With r2SCAN, we obtain for Pa2SbN2 in I4/mmm a net magnetization of 0.20 μ_B/atom.
With r²SCAN+U, we obtain for Y5Co2O12 in P1 a net magnetization of 0.00 μ_B/atom.